Computed values

According to BLYP, a (101)-oriented MoCo₃Al₂ surface [P4/mmm, tetragonal] (7.9 Å film) has a density of states within about 0.2 eV of the Fermi level of 0.827 states/eV per atom.
At the r2SCAN meta-GGA level, the (11-20) surface of CrIr [P-6m2] (9.3 Å film) (remark: doubtful: the cells may be in different spin or electronic states, so their differences needn't come from the stated change) shows a density of states within about 0.2 eV of the Fermi level of 0.868 states/eV per atom.
At the HSE06 hybrid DFT level, a thin (100)-oriented layer of Ba₃Al₂Sn₂ (about 11 Å thick, with Ga for the outermost Al) shows a density of states within about 0.2 eV of the Fermi level of 0.648 states/eV per atom.
According to v2-sregTM, a (110)-oriented Ti₂MoNi surface [P4/mmm, tetragonal] (6.6 Å film) has a density of states within about 0.2 eV of the Fermi level of 1.162 states/eV per atom.
According to DFT (PBEsol), a (100)-oriented CaRu₂As₂ surface [I4/mmm, tetragonal] (6.2 Å film) has a density of states within about 0.2 eV of the Fermi level of 0.728 states/eV per atom.
At the v2-sregTM level, a thin (001)-oriented layer of Mg₂YNi (about 12 Å thick (on the ordered crystal's own axes)) shows a density of states within about 0.2 eV of the Fermi level of 0.558 states/eV per atom.
At the HSE06 hybrid DFT level, a (101̄0)-oriented RhAl₆Ge₂ surface [P6̄2m, hexagonal] (5.8 Å film) shows a density of states within about 0.2 eV of the Fermi level of 0.274 states/eV per atom.
At the HSE06 hybrid DFT level, a (100)-oriented AgAl₃ surface [P4/nmm, tetragonal] (12.9 Å film) (remark: doubtful) shows a density of states within about 0.2 eV of the Fermi level of 0.307 states/eV per atom.